Calculated properties

| Formula | Symmetry | System | Theory | Energy of substitution [eV] |
|---|---|---|---|---|
| KTaO3 | Pm-3m | Nb substituting for Ta, 1 in 8 | MACE-MPA-0 (machine-learned potential) | 1.12 |
| Al6Co | #139 | point defect Au_Co, site fraction 1/5 | MACE-MPA-0 (machine-learned potential) | 0.91 |